wurtzite GaN co-doped with Zn (16.7% of cation sites) and Zr (16.7% of cation sites) ((0001)-oriented film at +2% biaxial strain, single Ga32Zn8Zr8N48 special quasirandom structure) was studied in r²SCAN+rVV10, where its mean bond length around Zn equals 2.055 Å.